Computed values

monoclinic InPaI6 (C2/m, #12) by r2SCAN+rVV10 shifted to the HSE06 gap -> calculated onset above band gap 0.42 eV, onset of direct absorption at 10 per μm 2.29 eV, direct absorption at 589 nm 1.1 per μm, efficiency of an ideal solar cell 0.5 μm thick by direct absorption 16.6 %
monoclinic Ba2Bi2CuZnF14 (C2/c, #15) by r2SCAN+U -> electrons per atom (filled shells, Ba 5p) 6.0, band centre from the valence band top (filled shells, Ba 5p) -9.64 eV, electrons per atom (filled shells, Bi 6s) 1.9, band centre from the valence band top (filled shells, Bi 6s) -6.92 eV, electrons per atom (filled shells, Bi 6p) 1.0, band centre from the valence band top (filled shells, Bi 6p) -3.80 eV
monoclinic ZrSiP2 (Pm, #6) by DFT-r2SCAN -> electrons per atom (filled shells, Zr 4d) 3.1, band centre from the Fermi level (filled shells, Zr 4d) -3.58 eV, electrons per atom (filled shells, Si 3p) 2.5, electrons per atom (filled shells, P 3p) 3.7, band centre from the Fermi level (filled shells, P 3p) -4.04 eV
Mn9Al2Si8O24(OH)8 (P-1) by DFT-HSE06 -> calculated band gap 4.33 eV
hexagonal Sc4SbN3 (P63/mmc, #194) by DFT-r2SCAN -> elastic constant (C11) 285 GPa, elastic constant (C12) 98.7 GPa, elastic constant (C13) 79.9 GPa, elastic constant (C33) 289 GPa, elastic constant (C44) 94.9 GPa
tetragonal ScW (P4/nmm, #129) by DFT-r2SCAN -> mean Bader basin volume (Sc) 14.2 Å³, mean Bader basin volume (W) 25.4 Å³
Zr4Rh7Si6 (Im-3m) by DFT-r2SCAN -> shear modulus 104 GPa, Young's modulus 267 GPa, Poisson ratio 0.28, density 8.03 g/cm³, hydrostatic bulk modulus 198 GPa, universal anisotropy index 0.23
La2AgSb4 (P-4m2) by r2SCAN+rVV10 -> interband ε2 (3 eV) 13, interband ε2 (5 eV) 8.0
monoclinic LiSi2BO6 (P21, #4) by DFT-r2SCAN -> nearest neighbours (B–O) 1.46 Å, nearest neighbours (Si–O) 1.60 Å, nearest neighbours (Li–O) 1.95 Å
orthorhombic Sr2ZnPdO5 (Cmc21, #36) by r2SCAN shifted to the HSE06 gap -> calculated onset above band gap 0.59 eV, onset of direct absorption at 10 per μm 3.18 eV, direct absorption at 589 nm 0.00 per μm, efficiency of an ideal solar cell 0.5 μm thick by direct absorption 9.2 %
ScZrFe4 (F-43m) by DFT-r2SCAN (remark: metallic, and in good metals electrons carry most of the heat) -> bulk over shear modulus 1.62, longitudinal sound speed 5.95 km/s, transverse sound speed 3.46 km/s, mean sound speed 3.84 km/s, Debye temperature 467 K, minimum lattice thermal conductivity 1.2 W/(m K)
CrMnRuSi (Imm2) by DFT-r2SCAN -> nearest neighbours (Cr–Mn) 2.50 Å, nearest neighbours (Mn–Si) 2.57 Å, nearest neighbours (Ru–Si) 2.58 Å
monoclinic La3Ga4Si4 (C2/m, #12) by DFT-r2SCAN -> unscreened plasma energy of free electrons 4.27 eV, least unscreened plasma energy over polarisations 2.57 eV, lowest plasmon 14.02 eV, plasmonic quality −ε1/ε2 at 633 nm 0.11, sunlight absorbed by an opaque piece 39 %, daylight through a 10 nm film 24 %
monoclinic LaSbF8 (P21/m, #11) by DFT-HSE06 -> calculated band gap 6.42 eV
trigonal LiCaRhF6 (P-31c, #163) by DFT-r2SCAN -> quadrupole coupling size (Ca) 1.23 MHz, highest NQR line (Ca) 0.263 MHz, field gradient Vzz (Rh) -1.00 ×10²¹ V/m², field gradient's asymmetry (Rh) 0.00, field gradient Vzz (F) 13.8 ×10²¹ V/m², field gradient's asymmetry (F) 0.25
triclinic RbAmI6 (P-1, #2) by r2SCAN+rVV10 shifted to the HSE06 gap -> refractive index at 589 nm (at 33° from b) 1.87, refractive index at 589 nm (at 33° from c) 2.00, refractive index at 589 nm (at 44° from a) 4.06